Computed values

| crystal | space group | case | functional | remark | result |
|---|---|---|---|---|---|
| Mg₁₄GaSn | P6̄m2, #187 | point defect V_Mg (q = 0) (next to 2 Ga and 10 Mg), 32-atom supercell, referenced to the pure elements | PBEsol | - | formation enthalpy 0.71 eV |
| La2Ni3Pd2Au2 | Fmm2 | - | r2SCAN | doubtful: the cell and its end members may not have kept one structure | mixing energy relative to La₂Ni₃Pd₄ and La₂Ni₃Au₄ in the Fmmm structure -21.75 meV per atom |
| NbSe₂IBr | P1̄, #2 | point defect S_I, site fraction 1/6 | r²SCAN+D3(BJ) | - | calculated width of the largest electronic gap close to EF 0.540 eV; calculated occupied-unoccupied gap 0.540 eV |
| silicon diarsenide | - | point defect V_Si (q = 0) (site 2 of 2) in a sheet, 48-atom supercell, As-rich conditions | SevenNet-l3i5 (machine-learned potential) | - | formation enthalpy 1.04 eV |